First-principles data

## wurtzite ZnO, N–S complex (NO–SO), charge +2, spin 1/2, about C1 symmetry, nucleus: Zn with 3 O at 1.92 to 1.95 Å and 1 S at 2.33 Å, 3.24 Å from the atom with the most spin
DD-PBE0 on HSE06 geometries results
CQ(⁶⁷Zn): 27.1 MHz
Voronoi spin population of the atom: 0.006 electrons

## alpha-Al₂O₃, Y–Zn complex (YAl–ZnAl), charge 0, spin 1/2, about C1 symmetry, nucleus: Zn with 5 O at 1.90 to 2.24 Å, part of the defect, 2.42 Å from the atom with the most spin
DD-PBE0 on HSE06 geometries results
CQ(⁶⁷Zn): 23.7 MHz
Voronoi spin population of the atom: 0.009 electrons

## InGaZnO₄ [No. 10], W–F complex (W_In–Fᵢ), Ga and Zn ordered in rows, charge +1, spin 1/2, on the In site with 6 O at a mean 2.19 Å, about Cs symmetry, nucleus: Zn with 4 O at 1.96 to 2.05 Å, 3.52 Å from the atom with the most spin, mean of 2 alike
PBEsol on HSE06 geometries results
remark: sensitive to the k-mesh
CQ(⁶⁷Zn): 10.5 MHz
Voronoi spin population of the atom: 0.001 electrons

## Si-I, Zn–Ni complex (Zn_Si–Niᵢ), charge -1, spin 1/2, about Cs symmetry, nucleus: Zn with 4 Si at 2.31 to 2.52 Å and 1 Ni at 2.38 Å, part of the defect, 2.38 Å from the atom with the most spin
hybrid DFT (HSE06) results
CQ(⁶⁷Zn): 32.5 MHz
η_EFG: 0.60
Voronoi spin population of the atom: 0.089 electrons
PAW-sphere p spin population of the atom: 0.038 electrons
atomic d spin population ρd (PAW sphere): -0.002 electrons